Calculated properties

According to r2SCAN meta-GGA, interstitial N₂ in amorphous In-Ga-O (In:Ga = 3:1) (remark: a learned potential made the glass; not checked against measurements; a lower hop is often missed; one hop doesn't show how mobile it is) has a standard deviation across sites next to voids of the minimum single-jump diffusion barrier of N₂ (q = 0) of 1.03 eV.
According to DD-PBE0 on HSE06 geometries, the complex formed by substitutional strontium on the hafnium site and substitutional tantalum on the hafnium site in baddeleyite-type HfO₂ (charge 0, spin 1/2, about C1 symmetry, nucleus: O with 2 Hf at 2.03 to 2.09 Å, 1 O at 2.08 Å and 1 Sr at 2.37 Å, with the most spin) has a ¹⁷O Fermi contact term of -51.7 MHz, a uniaxial hyperfine constant b of the oxygen-17 nucleus (A∥ = a + 2b) of -88.5 MHz, a nuclear quadrupole coupling constant of ¹⁷O of -8.78 MHz and an atomic spin population (Voronoi partitioning) of 0.541 electrons.
At the r2SCAN on r2SCAN+rVV10 geometries level, a C atom (in C5H7O2; bonded to 3 H and C; one of 2 alike) of reacted acetylacetone (enol) (split into C5H7O2 (on La) and H (on O)) on clean h-La₂O₃(0001) surface (adsorbed at a surface density of 0.83 × 10¹⁴ per cm²) (remark: other products may be lower) shows a ground-state Bader charge of C of -0.04 e and a peak-to-peak variation of the initial-state carbon 1s shift among like atoms of 0.06 eV.
According to RPBE on r2SCAN+rVV10 geometries, single Pb atom on S-deficient freestanding monolayer 1H-WS₂, two neighbouring S atoms removed from the top surface (remark: the same calculation in r2SCAN+rVV10 missed its lab check) has an E_ads at the most favorable site, referenced to the isolated atom, positive for binding of 2.05 eV, an energy at the top of the pass-through barrier, relative to the atom far from the sheet of 4.93 eV, an energy at the most stable site relative to an adatom on the pristine sheet of -1.62 eV and a ΔE_TS for passing through the sheet (ref. adatom on pristine sheet) of 5.37 eV.
At the RPBE level, Ga₂O₃ (No. 167) (corundum lattice, sheared along [11̄00] on the (0001) plane, remaining stresses kept at zero) (remark: not checked against measurements) shows an engineering shear strain at peak shear stress of 17.5 %.
According to r2SCAN meta-GGA, substitutional chromium on the zinc site in zincblende ZnSe (No. 216) (spin magnetic moments of 4 and 5 μB in charge states 0 and -1, respectively) (remark: such values missed their lab check) has a PL band width W(0 K) for hole capture by the -1 state of 0.13 eV.
According to r2SCAN meta-GGA, an O atom (of a hydroxyl; neighbours Ga at 1.90 Å (which has 4 O), Zn at 2.03 Å (4 O), Zn at 2.15 Å (5 O); H at 1.022 Å; 1.02 Å from the defect) at interstitial H (charge -1; as a hydroxyl; nearest metals Ga at 2.3 Å, Zn at 2.4 Å, Zn at 2.5 Å, Zn at 2.6 Å and In at 2.6 Å) in non-crystalline InGaZnO₄ formed by cooling at 3 kelvin per picosecond (remark: not checked against measurements; a learned potential made the glass; it may ionize in a larger cell; metals trap two of the electrons, and in HSE06 such forms are almost never as stable as charge +1; without the cell's charged background, about 0.2 eV higher per unit of positive charge; with the core hole its sign may differ) has an initial-state ΔBE(O 1s) vs. the O mean in the defect-free film of 0.29 eV and an initial-state ΔBE(O 1s) vs. the same atom without the defect of 0.90 eV.
According to optB86b-vdW on r2SCAN geometries, substitutional vanadium on the osmium site in OsAl (No. 221) (remark: not checked against measurements) has a solution energy of V relative to bulk V and bulk Os of 0.42 eV.
According to CCSD(T) with measured sublimation enthalpies, the reaction WO2Cl2(g) + 2 NH3(g) → W(s) + N2(g) + 2 HCl(g) + 2 H2O(g) has a ΔH_rxn(298 K) of 1.40 eV.
At the PBEsol on r2SCAN+rVV10 geometries level, rutile-phase TiO₂ containing 2 In in place of Ti and 1 vacant O site per 16 formula units (lowest-energy config. found, stress = 0, SG P1, ideal rutile axes, a ≤ b) (remark: not checked against measurements; the rutile cell can't hold a distortion that may lower it) shows a site-averaged aa component of the O Born effective charge tensor of -2.78 e, an average Born effective charge of O along the b axis of -2.78 e and an average c-axis Born charge of oxygen of -3.36 e.
According to r2SCAN meta-GGA, the 20 O atoms (those within 4 Å of the defect) at an O vacancy holding two H (charge 0; as two H on metals; the missing O was bonded to 2 In and 1 Ga; nearest metals Ga at 1.9 Å, Ga at 2.7 Å, In at 2.9 Å, Ga at 3.2 Å and In at 3.3 Å) in amorphous InGaO_x (In/Ga = 1/2) (remark: not checked against measurements; a learned potential made the glass) has a mean initial-state chemical shift in O 1s binding energy with respect to the same sites in the defect-free host of -0.21 eV.
At the level of a mean-field microkinetic model on RPBE//rev-vdW-DF2 (worse than guessing on published processes), thermal ALD of TaSi2 on Si-terminated TaSi2(10-12) from TaH3Cp2, then Si3H8 (doses: 10 Pa for 2 s then 100 Pa for 10 s, with 5 s purges) (remark: this model missed its lab check; the model has no sink for the precursor's carbon, so any that stays limits growth; saturation is unsure, as dense layers rebuild the surface; no growth of TaSi2; that may be false, as this functional puts deposition too far uphill) shows a net per-cycle Si growth at 100 °C of 0.00 atoms/nm², a net per-cycle Ta growth at 100 °C of 0.00 atoms/nm², a net per-cycle Si growth at 200 °C of 0.00 atoms/nm², a net per-cycle Ta growth at 200 °C of 0.00 atoms/nm², a net per-cycle Si growth at 300 °C of 0.00 atoms/nm² and a net per-cycle Ta growth at 300 °C of 0.00 atoms/nm².